{"compound": "gaseous BFCl2", "system": "name: dichlorofluoroborane", "method": "G0W0@ωB97X-D3(BJ)//ωB97X-D3(BJ)", "remark": "not checked against measurements", "ionization energy of occupied level 10, counted from the highest, degenerate levels grouped [eV]": 26.1, "ionization energy of occupied level 11, counted from the highest, degenerate levels grouped [eV]": 26.9, "ionization energy of occupied level 12, counted from the highest, degenerate levels grouped [eV]": 38.9}
{"compound": "gaseous CF3CF2CH3", "system": "name: 1,1,1,2,2-pentafluoropropane", "method": "G0W0@ωB97X-D3(BJ)//ωB97X-D3(BJ)", "remark": "not checked against measurements", "ionization energy of occupied level 10, counted from the highest, degenerate levels grouped [eV]": 20.9, "ionization energy of occupied level 11, counted from the highest, degenerate levels grouped [eV]": 22.5, "ionization energy of occupied level 12, counted from the highest, degenerate levels grouped [eV]": 24.5, "ionization energy of occupied level 13, counted from the highest, degenerate levels grouped [eV]": 26.5, "ionization energy of occupied level 14, counted from the highest, degenerate levels grouped [eV]": 38.4, "ionization energy of occupied level 15, counted from the highest, degenerate levels grouped [eV]": 38.9}